DFT results

When Ba4Ir2O9 (10-11) [P321, No. 150] is calculated with r²SCAN, the surface energy is 0.70 J/m².

We ran r²SCAN on the (210) surface of WMo3 [Fm-3m] and found that its surface energy is 3.51 J/m².

When Ti5NbFe4 (10-11) [R-3m, No. 166] (ISPIN = 1) is calculated with r²SCAN, the surface energy is 2.35 J/m².

When Co2CuGe2 (013) [Pmma, No. 51] is calculated with r²SCAN, the surface energy is 1.54 J/m².

When the (10-10) surface of LiCaCoF6 [P-31c] (no spin) is calculated with r²SCAN, the surface energy is 0.63 J/m².

When the (101) face of cadmium thiogallate (CdGa2S4) is calculated with r2SCAN+rVV10 (remark: may be polar), the surface energy is 0.68 J/m².

We ran r²SCAN on the (001) face of zirconium digermanide (ZrGe2) [Cmcm, No. 63] and found that its surface energy is 1.21 J/m².

When K3Ca2SbO6 (131) [C2/m, No. 12] is calculated with r²SCAN, the surface energy is 0.60 J/m².

We ran r²SCAN on Y3Os (021) [Pnma, No. 62] and found that its surface energy is 1.15 J/m².

When RbZn4As3 (001) [P4/mmm, No. 123] is calculated with r²SCAN (remark: may be polar), the surface energy is 0.72 J/m².

We ran r²SCAN on the (10-11) surface of TaMn3 [P3m1] and found that its surface energy is 2.46 J/m².

We ran r²SCAN on HfSe2S (102) [P2_1/m, No. 11] and found that its surface energy is 0.13 J/m².